Simulation summary

With HSE06, we obtain for HfPt2Au [I4/mmm, tetragonal] a formation energy of -1.00 eV per atom.
With PBEsol, we obtain for A15 niobium-tin (+2% uniaxial strain along [111]) a computed band gap of 0.00 eV. Experiment gives unstrained Nb3Sn (A15, Pm-3n) a band gap of 0 eV (a metal, no gap).
With optB88-vdW, we obtain for V3Si5Ge [C2, monoclinic] a density of states within about 0.4 eV of the Fermi level of 0.474 states/eV per atom.
With r2SCAN, we obtain for HfTi4VN6 [P4/mmm, tetragonal] a computed band gap of 0.00 eV.
With r2SCAN, we obtain for Be2CuGaTe4 [I-42m, tetragonal] a computed band gap of 1.09 eV.
With PET-OMAD-S (machine-learned potential), we obtain for GaGeSb [R-3m, rhombohedral] a formation energy of 0.00 eV per atom.
Calculations on Zr2O [Pnnm, orthorhombic] with optB86b-vdW yield a density of states within about 0.2 eV of the Fermi level of 0.468 states/eV per atom.
With r2SCAN, we obtain for Ta6Zn2AlIn3 [I4mm] (remark: without LO-TO splitting) a highest zone-center phonon frequency of 270 cm⁻¹.